Calculated properties

the reaction Rh(CH2CHCH2)3* → Rh(CH2CHCH2)2(CH2CHCH)* + H* on Rh(111) precovered with 5.7 NH per nm² (1.57 nm² cell) was studied in harmonic transition-state theory on r²SCAN+rVV10//rev-vdW-DF2 (remark: the same calculation in rev-vdW-DF2 missed its lab check on clean surfaces' barriers; the barrier may be too low, as DFT didn't follow the whole path; any barrier to entering the layer is left out; DFT didn't follow the whole path; the slab's lower magnetic state isn't used; may be too fast, as any rise to the separated fragments isn't counted), where its log10 γ (reaction probability per gas-phase collision with the surface, no blocking by the layer, 300 °C) equals -2.3.